Simulation summary

Co4Ni4Pt5 in I4/m / r²SCAN / magnetization M 1.02 μ_B/atom
RaPuF6 in #166 / r²SCAN / magnetization M 0.50 μ_B/atom
Sc3Fe7Cu2 in R-3m / r²SCAN / magnetization M 1.22 μ_B/atom
Nb2FeSi3 in #194 / r²SCAN / magnetization M 0.00 μ_B/atom